r²SCAN predicts that Sc3SiCP2N [Pm] has a mean distance between the scandium site and the 2 closest atoms of 2.196 Å.